Crystal & Space group & System & Functional & Result \\
\hline
Ti3Mo3C4Si2 & P3m1 & +1.6% biaxial strain in the (0001) plane, other dimensions held & PBEsol & mean distance to the nearest neighbour 2.206 Å; shortest distance from Ti to its first shell of neighbours 2.101 Å; longest distance from Ti to its first shell of neighbours 2.201 Å \\
Zr$_2$S$_3$Se & P3m1, trigonal & using the Sn$_2$S$_3$Se cell parameters & rev-vdW-DF2 & mean distance to the nearest neighbour 2.596 Å; mean distance from the Zr site to its 6 nearest neighbours 2.608 Å \\
VMoN$_2$ & P$\bar{6}$m2, hexagonal & [11$\bar{2}$0] axis strained by +1.5%, remaining dimensions unchanged & PBE & mean distance to the nearest neighbour 2.116 Å; shortest distance from N to its first shell of neighbours 2.102 Å; longest distance from N to its first shell of neighbours 2.169 Å \\
Y$_2$S$_3$ & - & isolated sheet, using the Y$_2$Se$_3$ cell parameters & PBE & mean distance to the nearest neighbour 2.717 Å; height between the outermost atoms 5.797 Å; mean distance from the S site to its first shell of neighbours 2.814 Å \\
SnSiO$_4$ & C222$_1$, orthorhombic & using the GeSiO$_4$ cell parameters & PBE & mean distance to the nearest neighbour 1.691 Å; mean distance from the Sn site to its 4 nearest neighbours 1.955 Å \\
In$_3$GaTe$_4$ & - & isolated sheet, ε$_{biax}$ = +1.5% in plane & PBE & mean distance to the nearest neighbour 2.770 Å; height between the outermost atoms 5.494 Å; shortest distance from In to its first shell of neighbours 2.664 Å; longest distance from In to its first shell of neighbours 2.914 Å \\
Li$_2$TaNbO$_6$ & R3, rhombohedral & [0001] axis strained by +3%, remaining dimensions unchanged & PBE & mean distance to the nearest neighbour 1.944 Å; shortest distance from O to its first shell of neighbours 1.896 Å; longest distance from O to its first shell of neighbours 2.328 Å \\
In2PBi & R3m & on the lattice of In2PSb & r²SCAN & mean distance to the nearest neighbour 2.619 Å; mean distance from the Bi site to its 4 nearest neighbours 2.812 Å \\
Ge2ZrTiO6 & P4/mmm & on the lattice of Sn2ZrTiO6 & PBEsol & mean distance to the nearest neighbour 2.115 Å; mean distance from the Ge site to its 12 nearest neighbours 2.849 Å \\
VNBr & Cmmm & on the lattice of TaNBr & PBE & mean distance to the nearest neighbour 2.208 Å; mean distance from the V site to its first shell of neighbours 2.070 Å \\
Sr$_4$SbNbS$_8$ & C2/m, monoclinic & using the Ba$_4$SbNbS$_8$ cell parameters & PBE & mean distance to the nearest neighbour 2.685 Å; mean distance from the Sr site to its 9 nearest neighbours 3.418 Å \\
AlTiCN & P4/mmm, tetragonal & using the VTiCN cell parameters & LDA & mean distance to the nearest neighbour 2.054 Å; mean distance from the Al site to its 6 nearest neighbours 2.073 Å \\
Ag$_3$Au & Cmmm, orthorhombic & using the Ag$_3$In cell parameters & PBEsol & mean distance to the nearest neighbour 2.840 Å; mean distance from the Au site to its 10 nearest neighbours 2.934 Å \\
FeBr$_2$ & - & isolated sheet & PBE & mean distance to the nearest neighbour 2.627 Å; height between the outermost atoms 2.998 Å; lattice constant a 3.736 Å; mean distance from the Br site to its 3 nearest neighbours 2.627 Å \\
FeCoPtNi & Pmmm, orthorhombic & +3.6% [001]/[010] shear strain & PBEsol & mean distance to the nearest neighbour 2.532 Å; shortest distance from Ni to its first shell of neighbours 2.532 Å; longest distance from Ni to its first shell of neighbours 2.625 Å \\
TiS2 & Fd-3m & on the lattice of SnS2 & PBEsol & mean distance to the nearest neighbour 2.476 Å; mean distance from the Ti site to its 6 nearest neighbours 2.476 Å \\